First-principles data

With LDA, we obtain for orthorhombic SiPtGe (Pnma) a density of electronic states g(E) within roughly 0.4 eV on either side of the Fermi level of 0.419 states/eV per atom.

With vdW-DF-cx, we obtain for orthorhombic TaNbNi<sub>2</sub>Si<sub>2</sub> (Pmn2<sub>1</sub>) (4 GPa) a density of electronic states g(E) within roughly 0.4 eV on either side of the Fermi level of 0.582 states/eV per atom.

Calculations on Ir2PtMn (Pmmm) with r²SCAN yield a density of electronic states g(E) within roughly 0.4 eV on either side of the Fermi level of 0.917 states/eV per atom and a largest atomic spin magnetic moment of 3.612 μ_B.

With GGA-PBEsol, we obtain for monoclinic Mg<sub>2</sub>TeS<sub>5</sub> (C2/c) a density of electronic states g(E) within roughly 0.4 eV on either side of the Fermi level of 0.162 states/eV per atom.

Calculations on tetragonal YBa<sub>2</sub>Au<sub>3</sub>O<sub>6</sub> (P4/mmm) (with the lattice vectors of YBa<sub>2</sub>Cu<sub>3</sub>O<sub>6</sub>) with mBEEF (remark: doubtful) yield a density of electronic states g(E) within roughly 0.4 eV on either side of the Fermi level of 0.145 states/eV per atom.

Calculations on hexagonal VO (P6<sub>3</sub>mc) with r2SCAN+SOC yield a density of electronic states g(E) within roughly 0.4 eV on either side of the Fermi level of 1.017 states/eV per atom and a ΔE (vs. R-3m phase) of 27.90 meV per atom.

Calculations on monoclinic PtAuAg<sub>10</sub> (Cm) with r²SCAN yield a density of electronic states g(E) within roughly 0.4 eV on either side of the Fermi level of 0.275 states/eV per atom.

With r²SCAN, we obtain for hexagonal Zr<sub>4</sub>MoN<sub>3</sub> (P6<sub>3</sub>/mmc) a density of electronic states g(E) within roughly 0.4 eV on either side of the Fermi level of 0.560 states/eV per atom.

Calculations on cubic SrPtSn (P2<sub>1</sub>3) (with the lattice vectors of SrPtGe) with r²SCAN yield a density of electronic states g(E) within roughly 0.4 eV on either side of the Fermi level of 0.319 states/eV per atom.

Calculations on rhombohedral TiW<sub>3</sub>S<sub>6</sub>Se<sub>2</sub> (R-3m) with GGA-PBEsol yield a density of electronic states g(E) within roughly 0.4 eV on either side of the Fermi level of 0.504 states/eV per atom.

Calculations on tetragonal Ca<sub>3</sub>RuFe<sub>2</sub>O<sub>9</sub> (P4/mmm) with GGA-PBEsol yield a density of electronic states g(E) within roughly 0.4 eV on either side of the Fermi level of 0.401 states/eV per atom, a spin polarization near the Fermi level of -18.18 % and a largest atomic spin magnetic moment of 2.775 μ_B.

Calculations on tetragonal BaCu<sub>2</sub>S<sub>4</sub> (I4<sub>1</sub>/a) with r²SCAN yield a density of electronic states g(E) within roughly 0.4 eV on either side of the Fermi level of 0.362 states/eV per atom.

Calculations on monoclinic Mo<sub>4</sub>V<sub>5</sub>CrCo<sub>2</sub> (C2/m) with LDA yield a density of electronic states g(E) within roughly 0.4 eV on either side of the Fermi level of 1.359 states/eV per atom.

With optPBE-vdW, we obtain for monoclinic Ca<sub>5</sub>Au<sub>2</sub> (C2/c) a density of electronic states g(E) within roughly 0.4 eV on either side of the Fermi level of 0.851 states/eV per atom.

Calculations on rhombohedral Ca<sub>3</sub>Ni<sub>7</sub>SiGe (R-3m) (R-3m site ordering, fraction of unlike pairs = 0%) with r²SCAN yield a density of electronic states g(E) within roughly 0.4 eV on either side of the Fermi level of 0.547 states/eV per atom and an energy relative to the ordered R3m structure of -3.394 meV per atom.

Calculations on trigonal Ti<sub>6</sub>O (P-31c) ((0001) in-plane biaxial strain of +1%) with r2SCAN-L yield a density of electronic states g(E) within roughly 0.4 eV on either side of the Fermi level of 0.842 states/eV per atom.

Calculations on V2CuAl2Ga (I4/mmm) with GGA-PBEsol yield a density of electronic states g(E) within roughly 0.4 eV on either side of the Fermi level of 0.567 states/eV per atom.

Calculations on PuB12 (Fm-3m) (+2% uniaxial strain along [001]) with HSE yield a density of electronic states g(E) within roughly 0.4 eV on either side of the Fermi level of 0.104 states/eV per atom, a spin polarization near the Fermi level of 15.35 % and a largest atomic spin magnetic moment of 4.303 μ_B.

Calculations on orthorhombic Co<sub>5</sub>CuTi<sub>6</sub> (Cmmm) (with the lattice vectors of Co<sub>5</sub>CuAl<sub>6</sub>) with HISS yield a density of electronic states g(E) within roughly 0.4 eV on either side of the Fermi level of 0.667 states/eV per atom.

With GGA-PBEsol, we obtain for rhombohedral SrLa<sub>2</sub>Pd<sub>9</sub> (R-3m) (12 GPa) a density of electronic states g(E) within roughly 0.4 eV on either side of the Fermi level of 0.552 states/eV per atom.

With GGA-PBEsol, we obtain for MoW3Rh8 (Cm) (Imm2 order) a density of electronic states g(E) within roughly 0.4 eV on either side of the Fermi level of 0.737 states/eV per atom and an energy relative to the ordered Cm structure of 0.302 meV per atom.

With MS-B86bl, we obtain for orthorhombic NiPdZn<sub>10</sub> (Imm2) a density of electronic states g(E) within roughly 0.4 eV on either side of the Fermi level of 0.281 states/eV per atom.

With HSE, we obtain for trigonal VSn<sub>3</sub>Se<sub>5</sub>Te<sub>3</sub> (P3m1) a density of electronic states g(E) within roughly 0.4 eV on either side of the Fermi level of 0.270 states/eV per atom, a spin polarization near the Fermi level of 13.05 % and a largest atomic spin magnetic moment of 2.002 μ_B.

With GFN1-xTB (tight binding), we obtain for trigonal SbB<sub>7</sub>P<sub>6</sub>As<sub>2</sub> (P3m1) a density of electronic states g(E) within roughly 0.4 eV on either side of the Fermi level of 0.087 states/eV per atom.

With GGA-PBEsol, we obtain for tetragonal IrNi<sub>12</sub>Ga<sub>3</sub> (P4/mmm) a density of electronic states g(E) within roughly 0.4 eV on either side of the Fermi level of 1.126 states/eV per atom, a spin polarization near the Fermi level of -15.18 % and a largest atomic spin magnetic moment of 0.530 μ_B.

Calculations on tetragonal Hf<sub>3</sub>NbO<sub>8</sub> (P-4m2) (under biaxial strain of -2.25% in the (001) plane, other dimensions fixed) with rev-vdW-DF2 (remark: doubtful: the average over energy may be far from the value at the Fermi level itself, and can even change the other way) yield a density of electronic states g(E) within roughly 0.4 eV on either side of the Fermi level of 0.324 states/eV per atom.

Calculations on NbMoWPt2Si6 (P1) with HSE (remark: doubtful: the average over energy may be far from the value at the Fermi level itself, and can even change the other way) yield a density of electronic states g(E) within roughly 0.4 eV on either side of the Fermi level of 0.351 states/eV per atom.

With r2SCAN+rVV10, we obtain for trigonal Cr<sub>4</sub>Ge<sub>2</sub>CN (P-3m1) (ferromagnetic) a density of electronic states g(E) within roughly 0.4 eV on either side of the Fermi level of 0.594 states/eV per atom, a spin polarization near the Fermi level of 31.52 % and a largest atomic spin magnetic moment of 2.644 μ_B.

With WC, we obtain for trigonal GeSi<sub>3</sub>C<sub>3</sub>Sn (P3m1) (uniaxially strained by -1% along [0001]) a density of electronic states g(E) within roughly 0.4 eV on either side of the Fermi level of 0.119 states/eV per atom.

With LDA, we obtain for hexagonal WN (P6<sub>3</sub>mc) ((0001) in-plane biaxial strain of -0.8%) a density of electronic states g(E) within roughly 0.4 eV on either side of the Fermi level of 0.395 states/eV per atom.

With LDA, we obtain for orthorhombic Mn<sub>4</sub>GaAl<sub>3</sub> (Pmmm) (NM calculation) a density of electronic states g(E) within roughly 0.4 eV on either side of the Fermi level of 1.796 states/eV per atom.

Calculations on Sn5Se6 (R-3m) (+1% biaxial strain in the (0001) plane) with LDA yield a density of electronic states g(E) within roughly 0.4 eV on either side of the Fermi level of 0.458 states/eV per atom.